Calculated properties

formula; space group; system; theory; workfunction [eV]
trigonal MoTiN2(10-10) slab; P-3m1; 9.8-Å-thick slab; PBEsol; 4.27